Task: estimate the PBEsol result for the (101) facet of W₂Co in I4/mcm (7.4 Å thick) (remark: doubtful: the cells may differ in a second way, such as a distortion that only some of them made, so their differences needn't come from the stated change).
Answer: workfunction 4.85 eV